Calculated properties

DFT (PBEsol) run on Ta (Im-3m, No. 229), Rh randomly substituted for Ta, 3.0 per 100 lattice sites finished: typical Rh–Rh NN distance = 4.71 angstrom, typical separation of Rh from its nearest Ta neighbour = 2.78 angstrom, typical Ta–Ta NN distance = 2.81 angstrom